1. B4 zinc monoxide, Na-Na pair (Na_{Zn}–Na_{Zn}), charge -1, spin 1/2, about Cs symmetry, nucleus: Na with 4 O at 2.15 to 2.25 Å, part of the defect, 2.25 Å from the atom with the most spin: r²SCAN on HSE06 geometries (remark: the isotropic part lacks core polarization) isotropic ²³Na hyperfine coupling a -7.78 MHz, axial ²³Na hyperfine coupling b (A∥ = a + 2b) 2.99 MHz